Calculated properties

Si: the Si(001) surface with 2 As, 1 P and 1 H added, structure e6d1b4; PBEsol; energy difference ΔE with respect to the starting configuration 0.53 eV
HfO2: polar orthorhombic HfO2 with 2 La and 2 H added, and 2 Hf and 1 O removed, in charge state −2, structure 879dc6; PBEsol; energy difference ΔE with respect to the starting configuration -4.14 eV
SiC: 4H-SiC with 3 Si added and 2 C removed, structure 4a4952; PBEsol; energy difference ΔE with respect to the starting configuration 0.04 eV